Simulation summary

Q: What does r2SCAN+rVV10 give for Bi$_{4}$LiS$_{7}$ (P$\bar{3}$m1)?
A: The magnetic moment is 0.00 μB per atom.

Task: estimate the LAK result for Be$_{7}$MgP$_{16}$Si$_{8}$ (P$\bar{4}$).
Answer: magnetic moment 0.00 μB per atom

Q: What does HSEsol give for K40Cu7AsO16Se8 (Imm2)?
A: The magnetic moment is 0.00 μB per atom.

Q: What does hybrid DFT (HSE06) give for Mg$_{6}$O$_{9}$V$_{2}$ (P$\bar{3}$1m) (remark: the magnetic order is undecided)?
A: The magnetic moment is 0.00 μB per atom.

Task: estimate the hybrid DFT (HSE06) result for La$_{3}$O$_{7}$Ta (Pnma).
Answer: magnetic moment 0.00 μB per atom

Q: What does r2SCAN+rVV10 give for HoOPZn (R$\bar{3}$m) (remark: 4f moments left out)?
A: The magnetic moment is 0.00 μB per atom.

Q: What does r2SCAN+rVV10 give for β-GeS2 (P21/c)?
A: The magnetic moment is 0.00 μB per atom.

Q: What does r2SCAN+U+rVV10 give for GeTaMoO6 (P42nm)?
A: The magnetic moment is 0.00 μB per atom.